Simulation summary

r2SCAN meta-GGA predicts that ordered W0.125Mo0.875N in P3m1, No. 156 (+0.5% biaxial strain in the (0001) plane) has an out-of-plane strain normal to (0001) of -0.309 %.
MACE-MPA-0 (machine-learned potential) gives Zn2TiSiO6 in R3, No. 146 an E_form of -2.3 eV per atom.